Compound  Case  Functional  Remark  Thermodynamically stable charge state with EF at the valence band maximum of amorphous La2O3 [e]  Charge state of lowest formation energy at the conduction band minimum of amorphous La2O3 [e]
oxygen-vacancy–fluorine complex near the interface of an amorphous La2O3 film on amorphous SiO2  within non-crystalline La2O3, 0.5 Å from interface no. 1  TASK  one site in one model; shallow levels aren't counted; includes a wider rearrangement of the stack  1  -1